Within transition-state theory on HSE06-D3(BJ)//r2SCAN+rVV10, the reaction Ga(CH3)3(g) + H* → Ga(CH3)2* + CH4(g) (exchange with a surface group; the two bonds swap partners) at a surface Ge atom on H-covered Ge(111) (1.25 nm² cell) (remark: not checked against measurements) is found to have a log₁₀ of the rate of crossing the barrier from the gas, per free site, in s⁻¹, at p = 1 Torr and T = 300 °C of -4.5, a log₁₀ of the rate of crossing the barrier from the gas, per free site, in s⁻¹, at p = 1 Torr and T = 400 °C of -3.8, a log₁₀ of the rate of crossing the barrier from the gas, per free site, in s⁻¹, at p = 1 Torr and T = 500 °C of -3.3, a log10(k/s⁻¹) from the adsorbed state at 300 °C of 3.0, a log10(k/s⁻¹) from the adsorbed state at 400 °C of 4.3 and a log10(k/s⁻¹) from the adsorbed state at 500 °C of 5.3.

Within transition-state theory on RPBE//r2SCAN+rVV10, the etch step (*O)SiF2(CH3) + H2O(g) → *OH + SiF2(CH3)(OH)(g) (H2O breaking the last Si-O back bond) on (101) surface of α-cristobalite SiO2 with a single-silanol density of 4.9 nm⁻² (periodic slab with a lateral area of 1.63 nm²) (remark: r2SCAN+rVV10 missed its lab check on barriers) is found to have a base-10 logarithm of the reaction rate in s⁻¹ per unoccupied site, starting from the gaseous reactant at 1 Torr and 25 °C of -20.4, a base-10 logarithm of the reaction rate in s⁻¹ per unoccupied site, starting from the gaseous reactant at 1 Torr and 250 °C of -11.0, a base-10 logarithm of the reaction rate in s⁻¹ per unoccupied site, starting from the gaseous reactant at 1 Torr and 600 °C of -5.9, a log10(k/s⁻¹) for barrier crossing from the adsorbed state at 25 °C of -13.0 and a log10(k/s⁻¹) for barrier crossing from the adsorbed state at 250 °C of -2.5.

The reaction O-H* + InMe3 → O-InMe2* + CH4 (first ligand exchange) on Si(111), with one OH on each top Si atom (1.15 nm² cell) was studied in transition-state theory on r2SCAN+rVV10 (remark: this method missed its lab check on barriers), where its base-10 logarithm of the forward reaction rate (s⁻¹ per vacant site) for the gaseous reactant at 1 Torr and 100 °C equals 2.4, its base-10 logarithm of the forward reaction rate (s⁻¹ per vacant site) for the gaseous reactant at 1 Torr and 200 °C equals 1.7, its base-10 logarithm of the forward reaction rate (s⁻¹ per vacant site) for the gaseous reactant at 1 Torr and 300 °C equals 1.2, its base-10 logarithm of the forward reaction rate (s⁻¹ per vacant site) for the gaseous reactant at 1 Torr and 400 °C equals 0.9, its log10(k/s⁻¹) from the adsorbed state at 100 °C equals 5.5 and its log10(k/s⁻¹) from the adsorbed state at 200 °C equals 7.0.

Within transition-state theory on r2SCAN+rVV10, the etch step (*N)3Si(OH) + H2O(g) → (*N)2Si(OH)2 + *NH (H2O breaking the Si-N back bond) on amorphous Si3N4 surface terminated with 4.3 NH2 and 4.3 NH per nm² (central Si with r(Si–O) = 1.65 Å and r(Si–N) = 1.73, 1.78, 1.79 Å before reaction, scissile bond 1.79 Å, A_cell = 1.16 nm²) (remark: this method missed its lab check on barriers; its edge-sharing tetrahedra may be unusually reactive; one patch of a glass that a learned potential made; one site of one small amorphous model; the surface is metastable, as it has a lower form) is found to have a base-10 logarithm of the reaction rate in s⁻¹ per unoccupied site, starting from the gaseous reactant at 1 Torr and 250 °C of -0.5, a base-10 logarithm of the reaction rate in s⁻¹ per unoccupied site, starting from the gaseous reactant at 1 Torr and 600 °C of 0.1, a log10(k/s⁻¹) for barrier crossing from the adsorbed state at 25 °C of -3.5, a log10(k/s⁻¹) for barrier crossing from the adsorbed state at 250 °C of 3.3 and a log10(k/s⁻¹) for barrier crossing from the adsorbed state at 600 °C of 6.9.